Calculated properties

Calculations on a K atom occupying a Ba lattice site (site 2 of 2) in Ba₆F₂NO₃ in C2/m (1-in-18 replacement) with r2SCAN+SOC yield a density of states N(E) averaged over approximately E_F ± 0.4 eV of 0.161 states/eV per atom. Calculations on Ti2WCu4Al in P21/m with r2SCAN+SOC yield a density of states N(E) averaged over approximately E_F ± 0.4 eV of 0.611 states/eV per atom. Calculations on WAl12 in Im-3 with DFT-LDA yield a density of states N(E) averaged over approximately E_F ± 0.4 eV of 0.330 states/eV per atom. With DFT-LDA, we obtain for BiLaY in I4/mmm a density of states N(E) averaged over approximately E_F ± 0.4 eV of 0.987 states/eV per atom. Calculations on Fe₈NiY₃ in R3̄m with DFT (PBEsol) yield a density of states N(E) averaged over approximately E_F ± 0.4 eV of 1.045 states/eV per atom, a spin polarisation near the Fermi level of -24.23 % and a largest atomic spin magnetic moment of 2.269 μB. Calculations on a neutral Cu vacancy (next to 11 Cu and 1 P) in Cu₈P in I4/mmm (27-atom supercell) with DFT-LDA yield a density of states N(E) averaged over approximately E_F ± 0.4 eV of 0.331 states/eV per atom. Calculations on an I atom occupying a Te lattice site (site 1 of 2) in SnTe₂ in P6₃mc (1-in-16 replacement) with r2SCAN+rVV10 yield a density of states N(E) averaged over approximately E_F ± 0.4 eV of 0.361 states/eV per atom. Calculations on a W atom occupying a Ta lattice site (site 2 of 2) in NbRu₆Ta₂Ti₃ in P4mm (1-in-4 replacement) with r2SCAN meta-GGA yield a density of states N(E) averaged over approximately E_F ± 0.4 eV of 0.768 states/eV per atom. With HSE06 hybrid DFT, we obtain for Ir₆Mg₅Ti in Immm a density of states N(E) averaged over approximately E_F ± 0.4 eV of 0.316 states/eV per atom. With r2SCAN meta-GGA, we obtain for a Sn atom occupying an Al lattice site (next to 6 Al, 3 Mo and 3 Nb) in Al₂C₂Mo₃Nb in P3m1 (1-in-8 replacement) a density of states N(E) averaged over approximately E_F ± 0.4 eV of 0.536 states/eV per atom. With r2SCAN+SOC, we obtain for a neutral Ba vacancy (next to 4 Cu and 12 Ga) in Ba₂CuGa₇ in P4mm (30-atom supercell) a density of states N(E) averaged over approximately E_F ± 0.4 eV of 0.372 states/eV per atom. With r2SCAN meta-GGA, we obtain for Zr3Ta5C8 in C2/m a density of states N(E) averaged over approximately E_F ± 0.4 eV of 0.261 states/eV per atom.